According to r2SCAN+rVV10, an isolated sheet of 1T-HfSe2 in P-3m1 (2 layers) has a conduction band minimum below the vacuum level of 5.1 eV.
According to HSE06@PBE, a sheet of PdPtTe2S2 has a conduction band minimum below the vacuum level of 3.8 eV.
According to HSE06@PBE, the (010) facet of ordered Ge0.5Si0.5O2 in Cmmm (9.2 Å film) has a conduction band minimum below the vacuum level of 4.8 eV.
According to WC, the (110) facet of ordered Hf0.5Zr0.5O2 in I41/a (3.6 Å film) has a conduction band minimum below the vacuum level of 2.4 eV.
According to DFT (LDA), the (100) surface of GeSi5 in Imm2 (5.8 Å film, hydrogen-capped) has a conduction band minimum below the vacuum level of 3.6 eV.
At the DFT-r2SCAN level, the (001) facet of Ge2Si in C2/c (6.5 Å film, hydrogen-capped) shows a conduction band minimum below the vacuum level of 3.4 eV.
At the DFT-PBE level, the (100) surface of TiWO5 in Pmn21 (5.7 Å film) shows a conduction band minimum below the vacuum level of 5.2 eV.
According to DFT-PBE, the (010) facet of ordered InP0.5As0.25Sb0.25 in Cm (10.9 Å film) has a conduction band minimum below the vacuum level of 4.2 eV.
According to DFT-PBE, the (100) surface of CdZnTe2 in Pmn21 (6.8 Å film) has a conduction band minimum below the vacuum level of 3.6 eV.
At the DFT-PBEsol level, the (010) surface of AgCuS in Cmcm (10.1 Å film) shows a conduction band minimum below the vacuum level of 4.6 eV.
At the DFT (LDA) level, the (010) surface of Ga4P2AsSb in Cm (10.0 Å film) shows a conduction band minimum below the vacuum level of 4.4 eV.
At the DFT-PBE level, an isolated sheet of MoZrTeO8 in P3m1 (2 layers) (remark: doubtful) shows a conduction band minimum below the vacuum level of 5.9 eV.
According to PBEsol+U, the (100) surface of HfTiO4 in I-4m2 (3.9 Å film) has a conduction band minimum below the vacuum level of 3.4 eV.
According to DFT (LDA), the (010) facet of ordered Sc0.5In0.25Al0.25N in C2/m (4.8 Å film) has a conduction band minimum below the vacuum level of 3.7 eV.
At the r2SCAN+D3(BJ)-ATM level, a sheet of Hf2ZrSe6 in P-31m (1 layer) shows a conduction band minimum below the vacuum level of 5.0 eV.
According to DFT (LDA), the (001) facet of high-temperature clinoenstatite (MgSiO3) (4.9 Å film) has a conduction band minimum below the vacuum level of 2.7 eV.
At the DFT-PBE level, the (11-20) facet of ZnGeN2 in R3m (8.1 Å film) shows a conduction band minimum below the vacuum level of 5.1 eV.
According to DFT-PBEsol, the (11-20) facet of hexagonal ZnTe in P63mc (12.8 Å film) has a conduction band minimum below the vacuum level of 3.4 eV. Measurements on ZnTe (zincblende, F-43m) find an electron affinity of 3.53 eV (300 K).
According to PBE+D3(BJ), a slab model of the (110) surface of NaI (about 11 Å thick) has a conduction band minimum below the vacuum level of 2.3 eV.
At the r2SCAN+D3(BJ) level, an isolated sheet of ordered InTe0.5Se0.5 in R3m (1 layer) (remark: doubtful) shows a conduction band minimum below the vacuum level of 4.0 eV.
At the DFT-HSE06 level, the (10-11) surface of trigonal Te in P3121 (9.5 Å film) shows a conduction band minimum below the vacuum level of 4.4 eV. When Te (P3121) is measured, the electron affinity is 4.6 eV.
At the DFT-PBEsol level, the (110) facet of Pb3Se2Te in I4/mmm (6.2 Å film) shows a conduction band minimum below the vacuum level of 3.4 eV.
According to DFT (LDA), the (11-20) facet of In2CS in P3m1 (3.8 Å film) has a conduction band minimum below the vacuum level of 4.5 eV.
According to DFT-PBE, the (11-20) facet of In2SrSbP in P63mc (4.4 Å film) has a conduction band minimum below the vacuum level of 3.2 eV.